First-principles data

Compound & Space group & Case & Functional & Atomic volume [Å^3/atom] \\
\hline
Ti4SnSiC2 & P-6m2 & -0.5% uniaxial strain along [11-20] & HSE06 & 14 \\